Calculated properties

| Compound | Space group | Functional | Result |
|---|---|---|---|
| Sn2P2O7 | P-1 | HSE | calculated E_g 3.75 eV |
| TiWIr6 | P4/mmm | r²SCAN | CIE 1976 lightness 84; a* (CIELAB colour) 0.00; colour coordinate b* -1; CIELAB chroma C* 1 |
| Co₂Ca₂Ge₂C | No. 12 | r²SCAN | per-atom electron population of the occupied Co(3d) states 7.9; occupied Co 3d band center relative to the Fermi level -2.37 eV; per-atom electron population of the occupied Ge(4s) states 1.6; occupied Ge 4s band center relative to the Fermi level -8.88 eV; per-atom electron population of the occupied Ge(4p) states 3.4; occupied Ge 4p band center relative to the Fermi level -2.90 eV |
| GaMgCa | No. 62 | r²SCAN | CIE 1976 lightness 83; a* (CIELAB colour) 2; colour coordinate b* 4; CIELAB chroma C* 5 |
| Pd₅Sr₂Ge₃ | No. 72 | r²SCAN | strontium 4d density of states at the Fermi energy per eV per strontium atom 0.37; palladium 4d density of states at the Fermi energy per eV per palladium atom 0.28; germanium 4s density of states at the Fermi energy per eV per germanium atom 0.067; germanium 4p density of states at the Fermi energy per eV per germanium atom 0.59 |
| AuCu3-type YIn3 | Pm-3m | r²SCAN | average net Bader charge per Y atom 1.46 e; average net Bader charge per In atom -0.49 e |
| TiCsSbO₄ | No. 11 | r2SCAN+rVV10 | per-atom electron population of the occupied Cs(5p) states 5.9; normalized first moment of the occupied Cs 5p projected density of states about the VBM -7.07 eV; per-atom electron population of the occupied Ti(3d) states 2.1; normalized first moment of the occupied Ti 3d projected density of states about the VBM -2.95 eV; per-atom electron population of the occupied Sb(5s) states 1.4; normalized first moment of the occupied Sb 5s projected density of states about the VBM -5.72 eV |
| C₁₀H₁₆N₆NiO₆ | No. 14 | r2SCAN+rVV10 | per-atom electron population of the occupied Ni(3d) states 8.3; normalized first moment of the occupied Ni 3d projected density of states about the VBM -2.14 eV; per-atom electron population of the occupied C(2p) states 2.4; normalized first moment of the occupied C 2p projected density of states about the VBM -6.12 eV; per-atom electron population of the occupied O(2p) states 4.3; normalized first moment of the occupied O 2p projected density of states about the VBM -5.19 eV |
| Fe₇As₆O₂₄ | No. 2 | r2SCAN+U | B_0 102 GPa |
| Al₄CrZr | No. 51 | r²SCAN | nearest-neighbour Cr–Al distance 2.39 Å; nearest-neighbour Zr–Cr distance 2.75 Å |
| NiAcF₆ | No. 12 | r2SCAN+U | electron effective mass along a direction 2° from [100] 1.0 mₑ; electron m* at 2° relative to the a–b plane normal 3.0 mₑ; electron effective mass along [010] 4.2 mₑ |
| Li2BaCaP2 | P-3m1 | r²SCAN | effective mass of conduction electrons within the a–b plane 0.39 mₑ; effective mass of electrons along the crystallographic c axis 1.7 mₑ |